1. CoI3 [C2/m], neutral interstitial H atom (H_i), 32-atom cell: DD-r2SCANH computed widest DOS gap near the Fermi level EF 1.326 eV, computed energy gap between occupied and unoccupied states 1.326 eV, total spin magnetic moment of the cell 1 μB, largest on-site spin moment 1.163 μB
2. In3NPSb [Cm], neutral P on the N site (PN) (site 2 of 2), 36-atom cell: HISS density of electronic states g(E) within roughly 0.4 eV on either side of the Fermi level 0.074 states/eV per atom
3. CoNi5Cu10 [Cmmm]: r2SCAN meta-GGA formation enthalpy 0.1 eV atom⁻¹
4. Ni3Ru4, film, in (100) orientation,, about 8 Å thick ({221} on the underlying cubic axes), with Rh for the outermost Ru: r2SCAN meta-GGA WF 4.7 eV